TiRhGa₂ (#63) by r²SCAN -> Drude plasma frequency 3.87 eV, √⟨v_F²⟩ 4.27 ×10⁵ m/s, figure of merit ρ0λ 15.6 ×10⁻¹⁶ Ω m², plasma frequency along the direction where it is lowest 2.88 eV, ωp,max 4.62 eV, ρ × λ (best axis) 10.8 ×10⁻¹⁶ Ω m²